Cd2TeS in R3m | r2SCAN+rVV10 | nearest neighbours (Cd–S) 2.53 Å | nearest neighbours (Cd–Te) 2.77 Å
LaMgIn in Imma | r2SCAN | nearest neighbours (Mg–Mg) 2.98 Å | nearest neighbours (Mg–In) 3.05 Å | nearest neighbours (La–In) 3.50 Å
Cu3Au4 in I4/mmm | r2SCAN | nearest neighbours (Cu–Cu) 2.47 Å | nearest neighbours (Cu–Au) 2.65 Å
Ti6CoNi2 in Amm2 | r2SCAN | nearest neighbours (Ti–Ni) 2.29 Å | nearest neighbours (Ti–Co) 2.45 Å
KEuIrH6 in F-43m | r2SCAN | nearest neighbours (Ir–H) 1.68 Å | nearest neighbours (Eu–H) 2.73 Å | nearest neighbours (K–H) 2.73 Å
HfTaCo2 in Cmcm | r2SCAN | nearest neighbours (Hf–Co) 2.66 Å | nearest neighbours (Ta–Co) 2.66 Å
Y5Ge2Sb2 in Cmce | r2SCAN+rVV10 | nearest neighbours (Y–Ge) 2.92 Å | nearest neighbours (Y–Sb) 3.08 Å
PrZn3 in Pnma | r2SCAN | nearest neighbours (Zn–Zn) 2.53 Å | nearest neighbours (Pr–Zn) 3.07 Å
FrSc5S8 in C2/m | r2SCAN | nearest neighbours (Sc–S) 2.49 Å | nearest neighbours (Fr–S) 3.63 Å
Ba3Au2 in R-3c | r2SCAN | nearest neighbours (Ba–Au) 3.31 Å
C24H20O4PRe in I-4 | r2SCAN+rVV10 | nearest neighbours (H–C) 1.08 Å | nearest neighbours (C–C) 1.39 Å | nearest neighbours (Re–O) 1.73 Å | nearest neighbours (C–P) 1.79 Å
TaNbCr4 in F-43m | r2SCAN | nearest neighbours (Cr–Cr) 2.44 Å | nearest neighbours (Nb–Cr) 2.86 Å | nearest neighbours (Ta–Cr) 2.86 Å
RbBeCl3 in Cmc2_1 | r2SCAN+rVV10 | nearest neighbours (Be–Cl) 1.98 Å | nearest neighbours (Rb–Cl) 3.34 Å
NaCd2AlSe4 in I-42m | r2SCAN+rVV10 | nearest neighbours (Al–Se) 2.38 Å | nearest neighbours (Cd–Se) 2.66 Å | nearest neighbours (Na–Se) 2.80 Å
Na4CdPt3O8 in C2/m | r2SCAN | nearest neighbours (Pt–O) 2.03 Å | nearest neighbours (Na–O) 2.20 Å | nearest neighbours (Cd–O) 2.23 Å
CsNbS4 in C2/c | r2SCAN+rVV10 | nearest neighbours (S–S) 2.06 Å | nearest neighbours (Nb–S) 2.35 Å | nearest neighbours (Cs–S) 3.50 Å